Calculated properties

formula	space group	case	theory	atomic volume [Å³ per atom]
CuPY	P-6m2	-	r²SCAN	17.5
molybdenum diphosphide	Cmc2_1	under biaxial strain of +2% in the (100) plane	LDA	14.6